Computed values

PET-MAD-S 1.6 (machine-learned potential) gives CdCsAs (space group C2/m, No. 12) (remark: doubtful: it relaxed to a cell whose proportions differ from the given one's by over 8%) a heat of formation of -0.5 eV/atom. vdW-DF-cx predicts that TiWTa₂ (space group Fm3̄m, No. 225) has a heat of formation of 0.0 eV/atom. r2SCAN+D4 gives ZnCaBa₂O₄ (space group Cmmm, No. 65) a calculated E_g of 1.5 eV. MS2 predicts that MgZr3N (space group Pmmm) (at 8 GPa) has an average DOS within approximately ±0.2 eV of the Fermi level of 0.574 states/eV per atom.